DFT-r2SCAN run on cubic niobium carbide finished: resistivity at 300 K of a square wire 8 nm wide in r2SCAN = 28.3 μΩ cm
DFT-r2SCAN run on PtSi2 in Pnnm finished: resistivity at 300 K of a square wire 8 nm wide in r2SCAN = 27.2 μΩ cm
DFT-r2SCAN run on orthorhombic nickel germanide in Pnma, orthorhombic finished: resistivity at 300 K of a square wire 8 nm wide in r2SCAN = 20.5 μΩ cm